At the rev-vdW-DF2 level, the band of the O-H stretch of hydrogen-bonded OH bonded to Si (one mode per cell) at the reacting site after the step O-Hf(C5H5)(NMe2)(OH)* + H2O → O-Hf(C5H5)(OH)2* + HNMe2 (earlier: HfCp(NMe2)3 binds at O-H and loses NMe2 as HNMe2, then H2O replaces the grafted group's NMe2 with OH, releasing HNMe2) on hydroxylated α-cristobalite SiO2(101) (single silanols, 4.9 OH/nm²) (cell area 1.6 nm²) (remark: such values missed their lab check in r2SCAN+rVV10; the product may have lower forms) shows an ω_harm of 3226 cm-1.
According to DFT-PBEsol, the band of the Mo-O stretch of O bonded to Mo (one mode per cell) at the reacting site before the step O-MoF5* + H2O → O-MoF4(OH)* + HF (earlier: MoF6 binds at O-H and loses F as HF) on HfO2(-111) (monoclinic, hydroxylated, terminal OH 2.3/nm², bridging OH 2.3/nm²) (cell area 1.3 nm²) (remark: such values missed their lab check in r2SCAN+rVV10; other bonds also changed, which the equation doesn't show) has an ω_harm of 1013 cm-1.